First-principles data

ωB97X predicts that trigonal HfZrSi2C4 [P3m1, no. 156] ((0001) in-plane biaxial strain of +4.5%, no out-of-plane cell relaxation) has a calculated band gap of 6.31 eV.
PBEsol gives rhombohedral Co2Cu5 [R-3m, no. 166] a calculated band gap of 0.00 eV.